With LAK on r2SCAN geometries, we obtain for an O atom (bonded to 2 In, 1 Ga and 1 Zn; 3.86 Å from the defect) at an O vacancy holding two H (charge +2; as one H on metal and a hydroxyl; the missing O was bonded to 1 In, 1 Ga and 1 Zn; nearest metals Ga at 1.8 Å, In at 2.4 Å, Zn at 2.5 Å, Zn at 3.0 Å and Ga at 3.6 Å) in amorphous InGaZnO4 (a-InGaZnO4) (remark: such values missed their lab check; a learned potential made the glass) a ¹⁷O quadrupole coupling C_Q (eQV_zz/h) of 2.41 MHz.